First-principles data

Formula	Symmetry	System	Method	Remark	Result
Cd₄ZnSe₂S₃	P1	-	Stillinger-Weber (force field)	-	shear modulus (VRH average) 36.58 GPa; VRH-averaged elastic modulus E 91.79 GPa; ω_max(Γ) of the simulation cell 417.5 1/cm; energy of mixing ΔE_mix (reference states: Cd₄ZnS₅ and Cd₄ZnSe₅, both in space group I-4) 3.224 meV atom⁻¹; Poisson's ratio (Hill) 0.255; polycrystalline P-wave velocity 4.654 km s⁻¹
NbRhAu(110)	I4mm	7.1 Å thick film	r2SCAN meta-GGA	-	calculated bandgap 0.00 eV
Sn₅SSe₄(110)	C2/m	7.9 Å thick film	DFT-LDA	-	ionisation energy 4.61 eV
FePt₅Ni₆	Immm	-	PET-OMat-S (machine-learned potential)	-	shear modulus (VRH average) 84.14 GPa; VRH-averaged elastic modulus E 218.6 GPa; Poisson's ratio (Hill) 0.299; polycrystalline P-wave velocity 4.466 km s⁻¹; isotropic aggregate V_S 2.392 km s⁻¹; Debye temperature from elastic constants 338.1 K
PtSe₂ (platinum(IV) selenide)	-	two-dimensional (2D) nanosheet	DFT (PBEsol)	-	electronic DOS in a window of about ±0.4 eV centered on the Fermi energy 0.013 states/eV per atom
AuGa	-	slab model of the (10-10) surface, approx. thickness 10 Å, In instead of the outermost Ga	r2SCAN meta-GGA	-	E_vac − E_F 4.13 eV
HfPtNiZn	F-43m	Ti_Hf center, x_Ti = 12.5%	r2SCAN meta-GGA	-	electronic DOS in a window of about ±0.4 eV centered on the Fermi energy 0.584 states/eV per atom
AlBrI₂	Cm	V_Br× center, 36-atom supercell	rVV10	-	calculated largest E_g near the Fermi energy 0.777 eV; calculated energy separation between the highest filled and lowest empty states 0.777 eV
LiO₃ (lithium ozonide)	Imm2	(010) slab, 7.5 Å thick film	r2SCAN meta-GGA	-	E_vac − E_F 6.48 eV
ScHfRuCo(110)	P4mm	6.7 Å thick film	DFT (PBEsol)	-	electronic DOS in a window of about ±0.2 eV centered on the Fermi energy 0.974 states/eV per atom; highest spin moment of any atom 0.000 μ_B
SrSn₂Te₃	C2/m	-	optB86b-vdW	-	calculated largest E_g near the Fermi energy 0.803 eV; calculated energy separation between the highest filled and lowest empty states 0.803 eV
KMgSbBr₆	P312	-	r2SCAN meta-GGA	-	elastic stiffness constant C44 6.57 GPa; Poisson's ratio (Hill) 0.313; polycrystalline P-wave velocity 2.550 km s⁻¹; isotropic aggregate V_S 1.330 km s⁻¹; Debye temperature from elastic constants 135.7 K
Ir (iridium)	I4/mmm	Re_Ir center, 1/36 substitution	HSE06 hybrid DFT	-	ΔE_sub -0.88 eV
RbMg₄Bi₃	P4/mmm	-	HSE06 hybrid DFT	-	calculated largest E_g near the Fermi energy 1.018 eV; calculated energy separation between the highest filled and lowest empty states 1.018 eV
PdAu₂Sn₄(010)	C2/m	10.4 Å thick film	DFT (PBEsol)	-	surface energy σ 0.92 J/m^2
Ge₂C(110)	I4₁/amd	14.7 Å thick film	HISS	-	calculated bandgap 0.00 eV
cubic strontium titanium oxide	Pm-3m	W_Ti center, 1/8 substitution	WC	doubtful: the moment doesn't fit the electron count, so bands are partly filled on this k-mesh	total magnetic moment per cell 0.727 μ_B; highest spin moment of any atom 0.122 μ_B
Ca₅Ir₃O₁₂	P-62m	H_O center (5-fold site), 1/24 substitution	BEEF-vdW	doubtful: the average over energy may be far from the value at the Fermi level itself, and can even change the other way	electronic DOS in a window of about ±0.4 eV centered on the Fermi energy 0.506 states/eV per atom
Pb₆Sn₆S₈Te₃Se	Cm	-	HSE06 hybrid DFT	doubtful: it includes the strain energy of another functional's geometry	energy of mixing ΔE_mix (reference states: Pb₃Sn₃S₄Se₂ and Pb₃Sn₃S₄Te₂, both in space group P3m1) 2.963 meV atom⁻¹
TaTi5	P6/mmm	-	RPA@r²SCAN	-	mixing energy relative to Ti and Ta in the P6/mmm structure 2.854 meV atom⁻¹
Ruddlesden-Popper dibarium stannate(100)	I4/mmm	4.2 Å thick film	r2SCAN meta-GGA	-	surface energy σ 0.85 J/m^2
Au₄In₂SnSb(100)	I4/mmm	8.4 Å thick film	DFT (PBEsol)	doubtful	electronic DOS in a window of about ±0.2 eV centered on the Fermi energy 0.379 states/eV per atom
Au4Cu2Zn3	C2/m	(001) surface, 5.9 Å film	BEEF-vdW	doubtful: the k-mesh, or the interpolation on it, may be too coarse	electronic DOS in a window of about ±0.2 eV centered on the Fermi energy 0.325 states/eV per atom
Ta₂Nb₂N₅	Cm	-	MS1	doubtful: it includes the strain energy of another functional's geometry	energy of mixing ΔE_mix (reference states: Ta₄N₅ and Nb₄N₅, both in space group I4/m) -10.85 meV atom⁻¹
Ti₄ZnN₂	Cmcm	-	HISS	-	electronic DOS in a window of about ±0.4 eV centered on the Fermi energy 0.304 states/eV per atom
TiSn₃S₄Se₄	Pm	Bi_Sn center (site 3 of 3), 1/6 substitution	rVV10	-	ΔE_sub 0.94 eV
AuCu₂Sn₃	P-3m1	Oᵢ× center, 36-atom simulation cell, with respect to the elemental phases	r²SCAN+D3(BJ)-ATM	-	formation enthalpy -0.69 eV
Ca₂Ir₃AuGe₄	P-4m2	Xeᵢ× center, 30-atom simulation cell, with respect to the elemental phases	SCAN+rVV10	doubtful: it includes the strain energy of another functional's geometry	formation enthalpy 6.74 eV
Ga6AlP5As2	P1	Zn substituting for Ga (site 5 of 6), 1 in 12	r2SCAN meta-GGA	-	lattice parameter a 3.886 Å; cell parameter along the b axis 6.741 Å; unit-cell edge length c 11.74 Å; average distance from the dopant site to its 4 nearest neighbors 2.375 Å; volume change per atom -0.252 %
Ca₄Sn₂S₃O₅	Pm	-	DFT-LDA	doubtful: it includes the strain energy of another functional's geometry	heat of formation -2.32 eV atom⁻¹
Ag2CdSiSeTe3	P1	-	DFT (PBEsol)	-	mean atomic volume 29.1 A^3/atom
Sn2Ge13Si	Cm	-	r2SCAN meta-GGA	-	lattice parameter a 26.78 Å; cell parameter along the b axis 4.087 Å; unit-cell edge length c 7.080 Å